At the DFT-PBEsol level, a (11-20)-oriented surface of GaCuPdCa (R3m) (17.1 Å film) shows a density of electronic states g(E) within roughly 0.2 eV on either side of the Fermi level of 0.483 states/eV per atom.
According to DFT-HSE06, a (11-20)-oriented surface of LaK$_{3}$Br$_{6}$ (R-3) (16.5 Å film) has an avg. NN distance r$_{NN}$ of 3.017 Å, a slab thickness between the outermost nuclei of 15.09 Å and a minimum nearest-neighbour distance of 2.831 Å.
According to PET-OMat-S (machine-learned potential), a (111)-oriented surface of Al$_{2}$Hf$_{6}$N (Fm-3m) (15.0 Å film) has a specific surface energy of 1.62 J m⁻².
At the vdW-DF2 level, a substitutional iron impurity at the molybdenum site ($\mathrm{Fe_{Mo}}$) (next to 3 S and 3 Se) in Mo$_{3}$WS$_{4}$Se$_{4}$ (Imm2) (1 in 6) shows a total spin moment m$_{s}$ of the cell of 2 μB and a largest local magnetic moment (spin contribution) of 1.928 μB.
According to DFT-r2SCAN, a (001)-oriented surface of MoCuO$_{4}$-III (17.4 Å film) (remark: not the ground state; doubtful: two programs disagree under PBEsol) has a largest local magnetic moment (spin contribution) of 0.689 μB.
According to DFT-r2SCAN, Al$_{4}$GaInP$_{6}$ (P1) (remark: doubtful) has an electron effective mass m* of 0.34 m0.
According to DFT-PBEsol, a (100)-oriented surface of MoNaKO$_{2}$F$_{4}$ (P4/nmm) (9.0 Å film) has a specific surface energy of 0.20 J m⁻².
At the DFT-r2SCAN level, a substitutional phosphorus impurity at the tellurium site ($\mathrm{P_{Te}}$) in TiCu$_{4}$Te$_{4}$ (I-42m) (1 in 16) shows a theoretical maximum gap around the Fermi energy of 0.960 eV and a theoretical ε(lowest unoccupied) − ε(highest occupied) of 0.000 eV.
At the PET-OMat-S (machine-learned potential) level, a substitutional arsenic impurity at the sulfur site ($\mathrm{As_{S}}$) (site 4 of 4) in MoWTa$_{2}$S$_{8}$ (Imm2) (1 in 16) (remark: doubtful: it includes the strain energy of another functional's geometry) shows an energy of substitution of 1.48 eV.
At the HISS level, a (110)-oriented surface of rutile-type MoO$_{2}$ (3.5 Å film) (remark: doubtful) shows a theoretical direct band gap of 0.643 eV.
At the r²SCAN+SOC level, Pt$_{5}$MgP (P4/mmm) shows a density of electronic states g(E) within roughly 0.4 eV on either side of the Fermi level of 0.409 states/eV per atom.
According to optB86b-vdW, a (0001) film of TaNb2Co9 (about 12 Å thick (on the ordered crystal's own axes)) has a WF of 4.97 eV.
At the PET-MAD-S 1.6 (machine-learned potential) level, Ag$_{3}$Pt (C2/m) shows a G$_{VRH}$ of 34.22 GPa, a modulus of elasticity (Hill average) of 93.56 GPa, a Voigt-Reuss-Hill Poisson ratio ν$_{VRH}$ of 0.367, a longitudinal wave speed c$_{L}$ in a polycrystal of 3.558 km/s, an isotropic aggregate V$_{S}$ of 1.631 km/s and a Debye temperature from elastic wave velocities of 213.9 K.
According to HISS, AlGa$_{7}$N$_{5}$As$_{3}$ (Cm) has a density of electronic states g(E) within roughly 0.4 eV on either side of the Fermi level of 0.045 states/eV per atom.
According to DFT-r2SCAN, Co$_{2}$Cr (Cmcm) has a formation enthalpy of 0.30 eV/atom.
At the DFT-HSE06 level, a substitutional oxygen impurity at the nitrogen site ($\mathrm{O_{N}}$) (site 2 of 4) in Zr$_{4}$HfCN$_{4}$ (I4mm) (1 in 20) shows an energy of substitution of -1.50 eV.